| Compound | Functional | Remark | Em(H_i) along [1-10] [eV] | Em(H_i) along [11-1] [eV] |
|---|---|---|---|---|
| diffusion of hydrogen along the Σ3 (112)[1-10] symmetrical tilt grain boundary in face-centered cubic iridium | RPBE | the same calculation in r2SCAN missed its lab check | 0.10 | 0.73 |